Q: What does LDA give for neutral interstitial boron in barium ruthenium rhodium phosphide BaRuRhP2 [I-4m2] (25-atom cell, chemical potentials of the pure elements) (remark: doubtful: it includes the strain energy of another functional's geometry)?
A: The defect formation energy is 0.93 eV.

Task: estimate the r2SCAN result for the neutral strontium vacancy in strontium nickel germanide Sr3Ni4Ge4 [I-43m] (33-atom cell, chemical potentials of the pure elements).
Answer: defect formation energy 2.12 eV

Task: estimate the OFR2 result for a neutral titanium-on-iron antisite defect (site 2 of 3) in intermetallic Ti4Fe3Pd [P4/mmm] (32-atom cell, chemical potentials of the pure elements) (remark: doubtful: it includes the strain energy of another functional's geometry).
Answer: defect formation energy 0.62 eV

Q: What does rev-vdW-DF2 give for a neutral Al-on-Sc antisite (next to 8 Al) in Sc4AgAl3 [Pmmm] (32-atom cell, from the pure elements) (remark: doubtful: it includes the strain energy of another functional's geometry)?
A: The defect formation energy is 0.85 eV.

Task: estimate the PET-OMat-S (machine-learned potential) result for the neutral rhodium vacancy (4-fold site) in calcium rhodium arsenide CaRh6As4 [P-6m2] (33-atom cell, chemical potentials of the pure elements).
Answer: defect formation energy 0.88 eV

Task: estimate the r2SCAN result for the neutral aluminum vacancy in iron aluminum silicide Fe3Al2Si [P6_3/mmc] (36-atom cell, chemical potentials of the pure elements).
Answer: defect formation energy 2.66 eV

Q: What does optB88-vdW give for the neutral phosphorus vacancy (next to 2 Ga and 2 In) in Ga2In6P3As5 [P1] (32-atom cell, chemical potentials of the pure elements) (remark: doubtful: it includes the strain energy of another functional's geometry)?
A: The defect formation energy is 2.23 eV.

Q: What does MACE-MPA-0+D3(BJ) (machine-learned potential) give for a neutral O interstitial in LaPO4 [P6222] (36-atom cell, from the pure elements)?
A: The defect formation energy is 1.43 eV.

Task: estimate the r2SCAN result for the neutral iridium vacancy in intermetallic ZrIrCuAl [F-43m] (32-atom cell, chemical potentials of the pure elements).
Answer: defect formation energy 2.46 eV

Task: estimate the HSE06 result for the neutral arsenic vacancy (site 2 of 5) in Al2Ga6P3As5 [Pm] (32-atom cell, chemical potentials of the pure elements) (remark: doubtful: it includes the strain energy of another functional's geometry).
Answer: defect formation energy 4.07 eV

Task: estimate the r2SCAN result for a neutral C interstitial in Nb5WC3 [P3m1] (36-atom cell, from the pure elements).
Answer: defect formation energy -1.02 eV

Task: estimate the AM05 result for a neutral Y-on-Al antisite (5-fold site) in Y2PdAuAl4 [Amm2] (32-atom cell, from the pure elements) (remark: doubtful: it includes the strain energy of another functional's geometry).
Answer: defect formation energy 1.43 eV